PBEsol run on amorphous SiO2 with 4.1 OH/nm², band of the O-H stretch of OH bonded to Hf (the higher in wavenumber of 2 such; one mode per cell) at the reacting site after the step O-H* + O-Hf(OH)3* → (O)2Hf(OH)2* + H2O (earlier: HfCl4 binds at O-H and loses Cl as HCl, then H2O replaces the grafted group's Cl with OH, releasing HCl (three times)), 1.5 nm² cell (remark: not checked against measurements; one small patch, and a learned potential made the glass; the product may have lower forms) finished: integrated IR absorption intensity per cell, polarised along the surface normal = 200 km/mol